Computed values

Ni2Si (Pnma), dissolved Rh, rich limits set by the pure elements or spontaneous vacancies, ignoring other compounds by r²SCAN (remark: this method missed its lab check) -> activation energy for Ni-vacancy-mediated diffusion at equilibrium under Ni-rich conditions, referenced to the most stable site 2.30 eV, activation energy for Ni-vacancy-mediated diffusion at equilibrium under Si-rich conditions, referenced to the most stable site 1.51 eV
trigonal Ni2Al3 (P-3m1, trigonal), Ag dissolved, chemical potentials bounded by the elemental phases or spontaneous vacancy formation, competing compounds not considered by optB86b-vdW on r2SCAN geometries (remark: the same calculation in r2SCAN missed its lab check; this route is in doubt) -> activation energy for Ni-vacancy-mediated diffusion at equilibrium under Ni-rich conditions, referenced to the most stable site 5.55 eV, activation energy for Al-vacancy-mediated diffusion at equilibrium under Ni-rich conditions, referenced to the most stable site 2.55 eV, activation energy for Ni-vacancy-mediated diffusion at equilibrium under Al-rich conditions, referenced to the most stable site 2.92 eV, activation energy for Al-vacancy-mediated diffusion at equilibrium under Al-rich conditions, referenced to the most stable site 5.07 eV
cubic Ni3Si (trinickel silicide) (Pm-3m, cubic), La dissolved, chemical potentials bounded by the elemental phases or spontaneous vacancy formation, competing compounds not considered by PBEsol on r2SCAN geometries (remark: the same calculation in r2SCAN missed its lab check; this route is in doubt) -> activation energy for Ni-vacancy-mediated diffusion at equilibrium under Ni-rich conditions, referenced to the most stable site 4.74 eV, activation energy for Ni-vacancy-mediated diffusion at equilibrium under Si-rich conditions, referenced to the most stable site 1.24 eV